Within optB88-vdW//rev-vdW-DF2, the reaction hfac* + H2O* → Hhfac* + OH* on Ir(111) (Hhfac: hexafluoroacetylacetone (enol), hfac: hexafluoroacetylacetonate) (remark: the same calculation in rev-vdW-DF2 missed its lab check; a lower minimum lies just before the saddle; the top lies below the separated reactants or products) is found to have an Ea relative to separately adsorbed reactants of 0.10 eV.
Within rev-vdW-DF2, the reaction MoCp2Cl2* + SiH3* → MoCp2Cl* + SiH3Cl* on Mo(110) (remark: this method missed its lab check; the barrier may be far too high, as the path may not begin at the reactant's lowest pose; only an estimate, as no saddle converged) is found to have an Ea relative to separately adsorbed reactants of 1.76 eV.
Within optB88-vdW//rev-vdW-DF2, the reaction Rh(CH2CHCH2)3* + O* → Rh(CH2CHCH2)2* + CH2CHCH2O* on Rh(111) precovered with 10.2 O per nm² (1.57 nm² cell) (remark: the same calculation in rev-vdW-DF2 missed its lab check on clean surfaces' barriers; only an estimate, as no saddle converged) is found to have an Ea relative to separately adsorbed reactants of 0.96 eV.
Within RPBE//rev-vdW-DF2, N₂H₄* + Cl* → NH₂NH* + HCl* on the N-terminated ε-TaN(101̄1) surface (remark: probably too high; only an estimate, as no saddle converged; a reactant or product has no intact minimum) is found to have an Ea relative to separately adsorbed reactants of 1.73 eV.